According to PBEsol on HSE06 geometries, an Al–H defect pair (Al_Hf–H_i) in hafnium dioxide (HfO2) (Pca21) (q = -1, S = 1/2, approximately C1 symmetry) (remark: this charge is never the stable one; the electron may be partly the host's own) has a total spin population on the Al atoms of 0.00 electrons, a total spin population on the H atoms of 0.01 electrons, a total spin population on the Hf atoms of 0.63 electrons and a total spin population on the O atoms of 0.36 electrons.
At the HSE06 level, Zn on Al's site next to Zn on Al's site in alpha-Al2O3 (R-3c) (charge -1, spin 1/2, about C1 symmetry) (remark: HSE06, which gave the structure, may spread the hole too far) shows a total spin population on the Al atoms of -0.01 electrons, a total spin population on the O atoms of 0.90 electrons and a total spin population on the Zn atoms of 0.11 electrons.